Simulation summary

Crystal	Symmetry	System	Theory	Remark	γ$_{surf}$ [J m-2]
Hf$_{2}$Ni$_{2}$Si$_{3}$	C2/m, No. 12	(010)-oriented surface, no spin	r2SCAN	-	1.76
Al5P3Se3	Pmm2	(132) surface	r2SCAN	-	0.82
příbramite (CuSbSe2)	Pnma	(015) surface	r2SCAN+rVV10	-	0.40
Nb$_{4}$MoMn	P4/mmm, No. 123	(102)-oriented surface, no spin	r2SCAN	-	2.68
ZrFe$_{4}$Al	F$\bar{4}$3m, No. 216	(110)-oriented surface	r2SCAN	-	2.18
marcasite-type RuAs2	Pnnm	(110) surface	r2SCAN	-	1.59
Sr$_{5}$Ti$_{5}$O$_{13}$	P$\bar{1}$, No. 2	(010)-oriented surface	r2SCAN	-	1.13
Hf2ZrN4	Pnma	(001) surface	r2SCAN+rVV10	-	1.76
AgPN2	I-42d	(213) surface	r2SCAN	may be polar	1.64
Pt7In	Fm-3m	(331) surface	r2SCAN	-	1.71
ordered Mg$_{0.4}$Cd$_{0.2}$Zn$_{0.4}$Se	C2, No. 5	(30$\bar{1}$)-oriented surface	r2SCAN	-	0.45
SrPtAs	P213	(100) surface	r2SCAN+rVV10	-	0.98
tetragonal barium molybdate	-	(114)-oriented surface	r2SCAN+U	-	0.53
Pd2Te	Pnma	(210) surface	r2SCAN	-	0.49
ScPtIn	P$\bar{6}$2m, No. 189	(30$\bar{3}$2)-oriented surface	r2SCAN	-	1.27
HfTaB$_{2}$	Amm2, No. 38	(001)-oriented surface	r2SCAN	-	2.84
Nb3Bi	Pm-3n	(111) surface	r2SCAN	-	1.90
Ba$_{2}$Ag$_{2}$Te$_{3}$	C2/m, No. 12	(10$\bar{1}$)-oriented surface	r2SCAN+rVV10	-	0.38
antiperovskite Ca$_{3}$SbN	-	(110)-oriented surface	r2SCAN	may be polar	1.69
Ca$_{6}$ZnMnO$_{8}$	P4/mmm, No. 123	(201)-oriented surface	r2SCAN+U	perhaps lowered by a distortion	0.92
Ca$_{3}$Cu$_{4}$Zn$_{4}$	Immm, No. 71	(110)-oriented surface	r2SCAN	-	0.91
Ti$_{2}$VO$_{5}$	C2/c, No. 15	(31$\bar{4}$)-oriented surface	r2SCAN+U	-	1.35
Rh$_{6}$Sn$_{4}$B	P6$_{3}$/mmc, No. 194	(20$\bar{2}$1)-oriented surface	r2SCAN	-	1.46
sulvanite Cu3NbTe4	P-43m	(311) surface	r2SCAN+rVV10	may be polar	0.71
Mg$_{2}$AuTaO$_{6}$	P2$_{1}$/m, No. 11	(010)-oriented surface	r2SCAN	perhaps lowered by a distortion	1.05
As$_{16}$S$_{17}$	P2, No. 3	(100)-oriented surface	r2SCAN+rVV10	-	0.14
SrCaFeTaO$_{6}$	P2$_{1}$, No. 4	(100)-oriented surface	r2SCAN	-	1.21
Zr$_{2}$As$_{3}$Se	P4mm, No. 99	(111)-oriented surface	r2SCAN	-	0.73
Nd$_{2}$Co$_{2}$In	Cmmm, No. 65	(010)-oriented surface	r2SCAN	-	1.00
HfZr$_{2}$	P6/mmm, No. 191	(21$\bar{3}$0)-oriented surface	r2SCAN	-	2.06
ScTi$_{2}$N$_{2}$	Immm, No. 71	(105)-oriented surface	r2SCAN	-	1.84
NaCaMgFeSi$_{4}$O$_{12}$	C2, No. 5	(11$\bar{1}$)-oriented surface	r2SCAN+U	-	1.25